First-principles data

| crystal | space group | case | functional | remark | result |
|---|---|---|---|---|---|
| bixbyite In2O3 | Ia-3 | Ga on In's site next to a vacancy of In, in its lowest form at each charge | HSE06 | its two charges lie on unlike sites or axes; not checked against measurements | transition level above valence band (-1/-3) 2.25 eV |
| aqueous reaction H4F2N2Si2 (SMILES F[Si]1(F)N[SiH2]N1) + H3PO4 → SiF2(NHSiH2NH2)(OP(O)(OH)2) | - | undissociated species, c = 1 mol/L, pure H2O as implicit solvent only | ωB97M-V/SMD//B3LYP-D4 | checked against only a few measurements | Gibbs energy of reaction at 25 °C -112.6 kJ/mol; electronic energy of reaction -175.3 kJ/mol |
| aqueous-phase scission of the silicon–oxygen bond in Si(OH)F2-OSiH3 (a molecular model for SiO2) by H3PO4 | - | no additional explicit waters, 1 M etchant, associative pathway | ωB97M-V/C-PCM//B3LYP-D4 | this method missed its lab check | Gibbs energy of the reactant complex relative to the separated reactants (25 °C) 17.0 kJ/mol; Gibbs energy of the first transition state relative to the separated reactants (Si-O forms, 25 °C) 27.0 kJ/mol; Gibbs energy of the first intermediate relative to the separated reactants (adduct, 25 °C) 23.0 kJ/mol; Gibbs energy of the second transition state relative to the separated reactants (H transfer, 25 °C) 52.7 kJ/mol; Gibbs energy of the second intermediate relative to the separated reactants (adduct, 25 °C) 48.3 kJ/mol; Gibbs energy of the third transition state relative to the separated reactants (Si-O breaks, 25 °C) 53.1 kJ/mol |
| metathesis reaction RhCl3 + SiH2I2 → RhCl2I + SiH2ClI in the gas phase | - | - | PW6B95-D3(BJ)//ωB97X-D3(BJ) | not checked against measurements; a ground state's spin is unsure | reaction enthalpy at 298 K -78.7 kJ/mol |
| amorphous GaZnO_x (Ga/Zn = 1/2) | - | Zn atom (with a share of the trapped electrons; neighbours O at 1.98, 2.04 and 2.14 Å; nearest metal Ga at 2.43 Å; 1.54 Å from the defect) at an O vacancy holding one H (charge -1; as H on metal; the missing O was bonded to 1 Ga and 2 Zn; nearest metals Zn at 1.5 Å, Ga at 1.6 Å, Zn at 1.9 Å, Ga at 3.2 Å and Zn at 3.2 Å) | LAK ΔSCF on r²SCAN geometries | not checked against measurements; a learned potential made the glass; metals trap two of the electrons, and in HSE06 such forms are almost never as stable as charge +1; without the cell's charged background, about 0.2 eV higher per unit of positive charge | core-level Zn 2p binding-energy shift (relative to its element's mean in the defect-free film) -0.30 eV |
| AlSb (F-43m) at a substitutional Mg doping level of 2.7×10²⁰ cm⁻³ (Al-site dopant fraction x = 1.56%) | - | neutral dopants in a periodic supercell, lattice constants fixed at the undoped r2SCAN+rVV10 values, without SOC | TASK on r²SCAN geometries | not checked against measurements | dopant scattering potential for holes (rms matrix element times cell volume, between states 0.44 Å⁻¹ apart and 0.16 eV from the band edge) 45 eV Å³ |
| 4H-SiC (P63mc) with Ti on 1.56% of the Si sites (7.6×10²⁰ cm⁻³) | - | periodic array of neutral dopants, site beside 4 C (quasi-cubic), at the undoped r2SCAN lattice, site symmetry 3m, no spin-orbit coupling | TASK on r²SCAN geometries | not checked against measurements; another form is close in energy, and other methods may prefer it | dopant scattering potential for electrons (rms matrix element times cell volume, between states 1.18 Å⁻¹ apart and 0.00 eV from the band edge) 42 eV Å³ |
| TiSi | Pnma, No. 62 | vacancy-assisted bismuth migration, on the Si site, paired with a V_Si, axes b < c < a | RPBE on r²SCAN geometries | the same calculation in r2SCAN missed its lab check; an upper bound | activation energy of diffusion at a fixed vacancy concentration 2.21 eV |